Mg2HfN2 [P-3m1, No. 164] by vdW-DF-cx => volume 13 Å³/atom
Sc6Tl2O [Fm-3m] by r²SCAN => volume 20 Å³/atom
V2ReCo [P4/mmm, No. 123] by r²SCAN => volume 13 Å³/atom
CaCu2O4 [I41/a, No. 88] by r²SCAN => volume 11 Å³/atom
Ta2Ga [I4/mmm, No. 139] by r²SCAN => volume 17 Å³/atom
Ti2WCo [P4/mmm, No. 123] by r²SCAN => volume 15 Å³/atom
Ti3Ta5C4 [R3m, No. 160] by r²SCAN => volume 14 Å³/atom
Zn8TeSe2S5 [P1, No. 1] by r²SCAN => volume 21 Å³/atom
Sc6Sn2N [Fm-3m, No. 225] by r²SCAN => volume 20 Å³/atom
Ta3Ru [P4/mmm, No. 123] by r²SCAN => volume 17 Å³/atom
Zn2Mn3Cr4SbSe3S5 [P31m, No. 157] by r²SCAN => volume 18 Å³/atom
Co2Rh2Be3Si [P-4m2, No. 115] by r²SCAN => volume 10 Å³/atom
TaWGaC [P63mc] by r²SCAN => volume 14 Å³/atom
FeCoB [I41/amd, No. 141] by r²SCAN => volume 9 Å³/atom
LaRuSiO [P4/nmm, No. 129] by GGA-PBEsol => volume 18 Å³/atom
Fe6Al2H [Fm-3m, No. 225] by r²SCAN => volume 11 Å³/atom
TaCo2Be [P4/mmm, No. 123] by GGA-PBEsol => volume 11 Å³/atom
PaNi2OsBe2 [Cmmm, No. 65] by r²SCAN => volume 13 Å³/atom
Zn2Cr7Se3S6 [P-31m] by r²SCAN+U => volume 17 Å³/atom
Ca4BiSb3 [P3m1, No. 156] by r²SCAN => volume 33 Å³/atom
ScAl7O12 [R-3] by r²SCAN => volume 9 Å³/atom
ZrWNi6 [P-6m2, No. 187] by r²SCAN => volume 12 Å³/atom
AgTi2NbTe6 [C2/m, No. 12] by r²SCAN => volume 28 Å³/atom
HfNi4Be2Si2 [P4/mmm] by r²SCAN => volume 11 Å³/atom